Calculated properties

Q: What does PBE0-D3(BJ)/SMD//B3LYP-D4 give for the aqueous cleavage of the Si-N bond of SiF3-NHSiH3 (a cluster model of silicon nitride) by H2F3⁻ (3 further explicit waters, etchant at 1 mol/L, associative path) (remark: this method missed its lab check)?
A: The Gibbs energy of the reactant complex relative to the separated reactants (25 °C) is 24.9 kJ/mol, the Gibbs energy of the first transition state relative to the separated reactants (Si-F forms and H transfer, 25 °C) is 33.4 kJ/mol, the Gibbs energy of the first intermediate relative to the separated reactants (adduct, 25 °C) is -17.3 kJ/mol, the Gibbs energy of the second transition state relative to the separated reactants (H transfer, 25 °C) is -3.0 kJ/mol, the Gibbs energy of the second intermediate relative to the separated reactants (adduct, 25 °C) is -16.7 kJ/mol and the Gibbs energy of the third transition state relative to the separated reactants (Si-O forms, 25 °C) is -5.1 kJ/mol.

Q: What does DFT-PBEsol give for Ca-doped SrTiO$_3$ perovskite (4 Ca replacing Sr per 8 f.u.) (one quasi-random cell, (110) film at 0% biaxial strain, space group Pm, pseudocubic axes a ≤ b) (remark: not checked against measurements; the perovskite cell's tilts and polarity may come from its cation order; for one orientation of the dopants; the cell is polar, so this may be a frozen ferroelectric's response; omits the quantum motion that keeps real SrTiO3 non-polar; includes local shifts around the defects)?
A: The ionic polarization from formal charges is 28.4 μC/cm².

Task: estimate the harmonic transition-state theory on optB88-vdW//rev-vdW-DF2 result for CH$_3$CH(CH$_3$)NCHCHN* dissociation to CH$_3$CH(CH$_3$)NCHCH* + N* on the NiSi(111) surface exposing both Ni and Si (remark: the same calculation in rev-vdW-DF2 missed its lab check on barriers).
Answer: log10 of the forward rate constant in s⁻¹ (200 °C) 1.6, log10 of the forward rate constant in s⁻¹ (300 °C) 3.6, log10 of the forward rate constant in s⁻¹ (400 °C) 5.0 and log10 of the backward rate constant in s⁻¹ (300 °C, per site at unit coverages) -2.4

Q: What does DD-RSH-CAM give for interstitial K in WO3 (P21/c) (remark: a lower state may be missing; a less sure level; this method missed its lab check)?
A: The transition level above valence band (+1/0) is 3.42 eV and the transition level below conduction band (+1/0) is 0.47 eV.

Task: estimate the RPBE-D3//r2SCAN+rVV10 result for TiCl$_4$ on 4H-SiC(000$\bar{1}$) terminated by one H atom per surface C atom (coverage 1.02 per nm², intact) (remark: not checked against measurements; the gap nearly closes, so it's sensitive to the cell and method).
Answer: adsorption energy (negative if bound) -0.50 eV

Q: What does transition-state theory on HSE06-D3(BJ)//r2SCAN+rVV10 give for the reaction In (second layer) + Ge (top layer) → In (top layer) + Ge (second layer) (direct exchange between the top two layers; the two bonded atoms swap places directly, with no adatom or vacancy to help) on bare Ge(001)-2×1 surface (2.56 nm² cell) (remark: not checked against measurements; its electronic state is in doubt)?
A: The log10 of the rate constant of crossing the barrier in s⁻¹ (from an intermediate, 300 °C) is 5.0, the log10 of the rate constant of crossing the barrier in s⁻¹ (from an intermediate, 400 °C) is 6.2 and the log10 of the rate constant of crossing the barrier in s⁻¹ (from an intermediate, 500 °C) is 7.1.

Task: estimate the optB88-vdW//rev-vdW-DF2 result for SiH$_3$(a) → SiH$_2$(a) + H(a) on the Si-terminated (112) face of the tetragonal polymorph of MoSi$_2$ (remark: the same calculation in rev-vdW-DF2 missed its lab check; the saddle has no imaginary mode on a rigid slab).
Answer: activation barrier from the adsorbed reactant 0.40 eV

Task: estimate the r2SCAN with a full core hole result for an O atom (neighbours Zn at 1.86 Å (which has 3 O), Zn at 1.93 Å (4 O), In at 2.05 Å (5 O)) in low-density a-InGaZnO$_4$ model with ρ = 4.75 g·cm⁻³ (defect-free, quenched sample 1, 1 eV broadening, energy scale calibrated to ZnO's measured peak) (remark: not checked against measurements; a learned potential made the glass).
Answer: peak cross-section of the O K-edge absorption (1st of 3 peaks) 1.16 Mb, peak cross-section of the O K-edge absorption (2nd of 3 peaks) 0.74 Mb and peak cross-section of the O K-edge absorption (3rd of 3 peaks) 0.46 Mb

Q: What does RPBE//rev-vdW-DF2 give for C$_2$H$_6$(ads) on Ti$_5$Si$_3$(0001) with Si/Ti termination (remark: the same calculation in rev-vdW-DF2 missed its lab check; the program warned about an electronic state)?
A: The adsorption energy (negative if bound) is 0.12 eV and the formation energy (against CH4(g) and H2(g)) is 0.95 eV.

Task: estimate the RPBE//PBE0-D3(BJ) result for the gas-phase reaction Nb2Br10 → 2 NbBr5 (remark: not checked against measurements).
Answer: dissociation enthalpy at 298 K -35.5 kJ/mol

Q: What does DFT-r2SCAN give for an In atom (bonded to 6 O; 3.81 Å from the defect) at an O vacancy (charge 0; the missing O was bonded to 4 In; nearest metals In at 1.9 Å, In at 2.2 Å, In at 2.6 Å, In at 2.7 Å and Zn at 3.2 Å) in amorphous In-Ga-Zn-O (In:Ga:Zn = 2:1:1) (remark: such values missed their lab check, which had only other elements; a learned potential made the glass)?
A: The quadrupole coupling C_Q of ¹¹⁵In is 243 MHz and the field-gradient asymmetry η is 0.79.

Task: estimate the HSE06+D3(BJ) result for the sulfur vacancy (V_S) close to the interface of single-layer MoS$_2$ with h-BN (1.5 Å into the monolayer MoS2 from interface 2, at a site bonded to 3 Mo) (remark: one site in one model; includes a wider rearrangement of the stack; not converged with the cell's size; a broken-symmetry spin state; this method missed its lab check).
Answer: vertical level above valence band of monolayer MoS2 (charge 0 to -1) 1.62 eV, relaxation energy after the vertical transition (charge 0 to -1) 0.13 eV, vertical level above valence band of monolayer MoS2 (charge -1 to 0) 1.35 eV, relaxation energy after the vertical transition (charge -1 to 0) 0.14 eV and mass-weighted displacement ΔQ between the charge states (0/-1) 48.5 amu^½ Å

Q: What does PBE0-D3(BJ) give for the gas-phase reaction Ga(OEt)3 + H2S → Ga(OEt)2(SH) + EtOH?
A: The magnitude of the transition state's imaginary frequency is 490 cm-1, the S-H distance in the transition state (breaking bond) is 1.480 Å, the Ga-O distance in the transition state (breaking bond) is 1.873 Å, the O-H distance in the transition state (forming bond) is 1.464 Å and the Ga-S distance in the transition state (forming bond) is 2.486 Å.

Q: What does optB88-vdW//r2SCAN+rVV10 give for the reaction MoOCl4 → MoCl4* + O* at a full inhibitor layer of 3-hexyne (bound by hexyne → C6H9* + ½ H2; 3.3 per nm²) on Mo(110) (clean surface) (1.54 nm² cell) (remark: not checked against measurements)?
A: The reaction energy (from the separated reactants to the adsorbed products) is -1.89 eV.

Q: What does LAK on r2SCAN geometries give for a Ga atom (bonded to 4 O; 3.76 Å from the defect) at an O vacancy (charge +2; the missing O was bonded to 1 Ga and 3 Zn; nearest metals Zn at 2.1 Å, Zn at 2.4 Å, Ga at 2.5 Å, Ga at 2.9 Å and Zn at 3.2 Å) in amorphous In-Ga-Zn-O (In:Ga:Zn = 1:3:6) (remark: such values missed their lab check; a learned potential made the glass; the structure isn't a minimum in HSE06; includes a lasting rearrangement of the glass; the sign means little, as η is near 1)?
A: The quadrupole coupling C_Q of ⁷¹Ga is 19.7 MHz.

Q: What does one-shot HSE06 on r2SCAN+rVV10 orbitals and geometries give for a free-standing (101) slab of nonpolar orthorhombic (Pbcn) Hf$_{0.5}$Zr$_{0.5}$O$_2$ with 12 cation layers (indexed on a 4.9 × 5.7 × 5.2 Å cell, Hf and Zr in alternate planes, bare) (remark: not checked against measurements; the k-mesh can miss a band edge)?
A: The ionisation energy (face with the higher vacuum level) is 7.61 eV, the ionisation energy (face with the lower vacuum level) is 7.54 eV, the electron affinity (face with the higher vacuum level) is 2.05 eV, the electron affinity (face with the lower vacuum level) is 1.98 eV and the calculated band gap (counting any surface states) is 5.56 eV.

Q: What does ωB97M(2)//PBE0-D3(BJ) give for the gas-phase reaction Ga(CH2tBu)Cl2 → GaCl2 + CH2tBu (remark: not checked against measurements)?
A: The bond dissociation enthalpy at 298 K is 314.9 kJ/mol.

Task: estimate the r2SCAN+rVV10 on rescaled r2SCAN geometries result for H$_{\mathrm{i}}$ migration in hafnium (Hf) (P6$_3$/mmc, No. 194) (remark: the same calculation in r2SCAN missed its lab check on activation energies).
Answer: migration barrier for diffusion in three dimensions (without zero-point energy) 0.51 eV and migration barrier for diffusion in three dimensions (with zero-point energy from r2SCAN) 0.47 eV

Task: estimate the HSE06 ΔSCF result for an O atom (bonded to 2 Ga at 1.84 to 1.85 Å and 1 In at 2.37 Å; 1.9 Å from the defect's centre; 3.8 Å into the amorphous InGaZnO4 from the interface) at a Ga vacancy with added H (charge 0; 2.8 Å into the amorphous InGaZnO4 from the interface) in a stack of a-SiO$_2$-coated a-InGaZnO$_4$ (remark: atoms' shifts narrowly missed their lab check; one small model of the interface; includes a wider rearrangement of the stack).
Answer: core-level O 1s binding-energy shift (relative to the mean line inside the amorphous InGaZnO4 without the defect) -0.05 eV

Task: estimate the DFT-r2SCAN result for a nearest-neighbor Ga$_{\mathrm{In}}$–F$_{\mathrm{O}}$ pair in bixbyite indium oxide (Ia$\bar{3}$, No. 206) (charge +1, on the In site with 6 O at 2.13 to 2.23 Å).
Answer: Bader charge of O (one atom 3.3 Å from the defect's centre) -1.28 e, Bader charge of O (one atom 3.4 Å from the defect's centre) -1.28 e, Bader charge of In (one atom 3.6 Å from the defect's centre) 1.94 e, Bader charge of O (one atom 3.9 Å from the defect's centre) -1.28 e, Bader charge of O (one atom 4.1 Å from the defect's centre) -1.29 e and Bader charge of O (one atom 4.2 Å from the defect's centre) -1.29 e

Q: What does transition-state theory on rev-vdW-DF2//r2SCAN+rVV10 give for MoO2Cl2 adsorbed on a full inhibitor layer of butanethiol (bound by BuSH → C4H9S* + H*; 5.1 per nm²), less one molecule per cell, on bare TiSi$_2$(001) in the C54 phase (1.57 nm² cell) (remark: not checked against measurements; the slab has a lower form; with estimated vibrations)?
A: The Arrhenius activation energy of molecular desorption (400 °C) is 1.62 eV, the log10 of the rate constant of molecular desorption in s⁻¹ (250 °C) is 2.2, the log10 of the rate constant of molecular desorption in s⁻¹ (400 °C) is 5.7 and the log10 of the rate constant of molecular desorption in s⁻¹ (550 °C) is 7.9.

Q: What does transition-state theory on rev-vdW-DF2//r2SCAN+rVV10 give for the reaction N-H* + MoCl5 → N-MoCl4* + HCl at a full inhibitor layer of acetic acid (bound by AcOH + NH2* → C2H3O2* + NH3; 4.3 per nm²), less one molecule per cell, on amorphous Si$_3$N$_4$ with 4.3×10¹⁴ cm⁻² NH$_2$ and 4.3×10¹⁴ cm⁻² NH (1.16 nm² cell, gas at 10 Pa) (remark: not checked against measurements; a higher saddle may lie on the way; from a constrained structure, not a true saddle; its edge-sharing tetrahedra may be unusually reactive; one patch of a glass that a learned potential made; the by-product is still bonded; the slab has a lower form; with estimated vibrations)?
A: The log10 of the reverse rate constant in s⁻¹ (400 °C) is 9.4.

Task: estimate the detailed balance with unit sticking on rev-vdW-DF2 result for Co(acac)2 adsorbed on Al/Co-terminated CoAl(110) (acac: acetylacetonate) (remark: this method missed its lab check on binding energies).
Answer: log10 of the desorption rate constant in s⁻¹ (200 °C) -7.0, log10 of the desorption rate constant in s⁻¹ (300 °C) -1.9 and log10 of the desorption rate constant in s⁻¹ (400 °C) 1.6

Q: What does ωB97M-V//ωB97X-D3(BJ) give for dissociative electron ionisation of an isolated MoOF$_3$ molecule into MoOF$_2$⁺, atomic fluorine and 2 outgoing electrons (remark: not checked against measurements)?
A: The thermochemical threshold energy at 0 K is 14.22 eV.

Task: estimate the r2SCAN-D4//ωB97X-D3(BJ) result for the H⁻ + CoH⁺ ion-pair channel of gas-phase CoH$_2$ under electron impact (remark: not checked against measurements).
Answer: thermochemical threshold energy at 0 K 9.77 eV

Q: What does LAK on r2SCAN geometries give for an O atom (bonded to 3 Ga at 1.84 to 1.99 Å) in amorphous form of Ga$_2$O$_3$ (defect-free, quenched sample 1) (remark: such values missed their lab check; a learned potential made the glass; the sign means little, as η is near 1)?
A: The quadrupole coupling C_Q of ¹⁷O is 2.74 MHz.

Task: estimate the r2SCAN+rVV10 with PBEsol's Born charges and ε∞ result for Ba-doped SrTiO$_3$ perovskite (4 Ba replacing Sr per 8 f.u.) (one quasi-random cell, (001) film at +2% biaxial strain, space group Ama2, pseudocubic axes a ≤ b, single domain at 0 K and fixed strain) (remark: this method missed its lab check; for one orientation of the dopants; the cell is polar, so this may be a frozen ferroelectric's response; omits the quantum motion that keeps real SrTiO3 non-polar).
Answer: lowest principal static permittivity 28.4, middle principal static permittivity 52.5 and highest principal static permittivity 108

Task: estimate the RPBE//rev-vdW-DF2 result for CCCCC(ads) on Al$_3$Sc(111) with Al/Sc termination (remark: the same calculation in rev-vdW-DF2 missed its lab check).
Answer: formation energy (against CH4(g) and H2(g)) 9.80 eV

Task: estimate the r2SCAN+rVV10 result for the reaction CBr4(g) → CBr3* + Br* (dissociative adsorption; CBr3 goes to the P atom and Br to the In atom) at two top atoms that surface each other across a trough (bare In and bare P) on InP(110) clean surface (1.47 nm² cell) (remark: this method missed its lab check on barriers).
Answer: activation barrier (from the adsorbed state) 0.52 eV, transition-state energy (relative to the separated reactants) -0.23 eV and overall barrier (largest rise from any state to a later one) 0.52 eV

Q: What does r2SCAN ΔSCF on r2SCAN+rVV10 geometries give for a Sn atom (bonded to 4 Cl) of gaseous tin tetrachloride (SnCl4) (isolated molecule) (remark: its calibration, in a metal, may not carry over)?
A: The core-level Sn 3d5/2 binding energy (from the vacuum level, calibrated to one measured line) is 495.00 eV.

Task: estimate the DFT-r2SCAN result for polar orthorhombic (Pca21) ZrO2 with V on 12.5% of the cation sites and compensating vacancies on 3.12% of the cation sites (stress-free, one quasi-random Zr27V4O64 cell, uniform polarization reversal through the tetragonal structure) (remark: not checked against measurements; the tetragonal structure is distorted).
Answer: switching barrier 71.3 meV per formula unit, energy of the reversed state relative to the start, with the dopants left in place 45.6 meV per formula unit and spontaneous polarization (half the charge switched along c) 34.7 μC/cm²

Task: estimate the ωB97M-V//ωB97X-D3(BJ) result for the gas-phase dissociative ionization e⁻ + TeCl(OMe) → Te(OMe)⁺ + Cl + 2 e⁻ (remark: not checked against measurements).
Answer: thermochemical threshold energy at 0 K 11.07 eV